DFT results

ordered W0.5Mo0.5N in Pmm2, #25, C-on-N substitution (CN) (next to 2 Mo and 4 W), on 1 of 16 sublattice sites
functional: PBEsol
a-axis length: 2.850 Å
unit cell dimension b: 2.844 Å
unit-cell parameter c: 4.949 Å
average nearest-neighbor distance at the 6-coordinate dopant site: 2.177 Å
change in average atomic volume: 0.081 %

Al4CuPt in R-3m, #166
functional: r2SCAN
a-axis length: 4.112 Å
unit-cell parameter c: 20.25 Å
crystal density: 6.158 g/cm3
mean nearest-neighbour distance: 2.499 Å
closest atom–atom distance: 2.479 Å